Compound, Case, Method, Remark, Result
F adsorbed on Al/Co-terminated CoAl(110), "weakest-bound of 7 F_ads per cell (10.3 nm⁻²), lowest-energy site, the rest coadsorbed", rev-vdW-DF2, "magnetic, but relaxed without spin; metastable, as a structure with another adatom moved lies lower", vibrational wavenumber of F in the frozen host (lowest of its three modes) 170 1/cm; middle of three vibrational eigenfrequencies with only the F atom free to move 253 1/cm; highest of three vibrational eigenfrequencies with only the F atom free to move 464 1/cm
subsurface interstitial F under the Mo(111) surface, "the most weakly bound atom of an adsorbed layer of 9.7 F atoms/nm² (5 per cell), with the others left on the surface, most stable site up to 2.15 Å deep", rev-vdW-DF2, "metastable, as a structure with another adatom moved lies lower", vibrational wavenumber of F in the frozen host (lowest of its three modes) 318 1/cm; middle of three vibrational eigenfrequencies with only the F atom free to move 441 1/cm; highest of three vibrational eigenfrequencies with only the F atom free to move 474 1/cm
additional F atom in a-Ti47N33O20, "in one cell, at the most stable site, with nearby atoms Ti 1.95, Ti 2.02, O 2.51 Å away", r²SCAN, "a most stable site has a host atom moved to another place, and a lower one may have been missed; a learned potential made the glass", "vibrational frequency ν_min of F (lowest of 3 modes, fixed host) 140 1/cm; rigid-host ν_vib(F) for the middle of the three modes 394 1/cm; vibration frequency of the stiffest of the three fluorine modes in a static host 448 1/cm"
transition state of fluorine in-diffusion at the aluminum-terminated NiAl(100) surface, "weakest-bound F_ads of 3 per cell (4.5 atoms nm⁻²), between its minimum-energy sites on the surface and in the first 2.15 Å below, coadsorbates staying on the surface", rev-vdW-DF2, the saddle leads to a state with another adatom moved, smaller of the two fluorine normal-mode frequencies transverse to the reaction path with the host immobilized 188 1/cm; wavenumber ν̃ of the higher of two localised F modes across the path in a static lattice 212 1/cm
subsurface interstitial F under the Si-terminated C49-TiSi2(021) surface, "axes a < c < b, the most weakly bound atom of an adsorbed layer of 4.9 F atoms/nm² (4 per cell), with the others left on the surface, most stable site 2.37 to 4.73 Å deep", rev-vdW-DF2, the real surface would probably be partly covered by its own adatoms, vibrational wavenumber of F in the frozen host (lowest of its three modes) 222 1/cm; middle of three vibrational eigenfrequencies with only the F atom free to move 355 1/cm; highest of three vibrational eigenfrequencies with only the F atom free to move 441 1/cm